monoclinic Pb2NiP2O8 (P2_1/c) by DFT-HSE06 => calculated band gap 5.07 eV